DFT results

| compound | system | method | remark | lowest of the three principal elastic dipole components, charge +2, Fermi level pinned to the VBM (positive = lattice dilation) [eV] | intermediate principal value of the force dipole tensor (elastic dipole, positive for dilation of the crystal) in the +2 charge state, EF at the valence band top [eV] | largest principal elastic dipole component, q = +2, Fermi level referenced to and set at the VBM (positive sign for lattice dilation) [eV] |
|---|---|---|---|---|---|---|
| theta-aluminum oxide | (N_O–N_O) defect complex, most favourable atomic arrangement for each defect charge | HSE | not checked against measurements | -1.1 | 13.0 | 18.1 |
| rhombohedral perovskite LAO | vanadium interstitial, ground-state configuration along the migration path | r²SCAN | rough, as the host's stress is far from linear; a rival form or path lies close; the supercell may bias an open shell's anisotropy; not checked against measurements | 17.5 | 19.7 | 34.9 |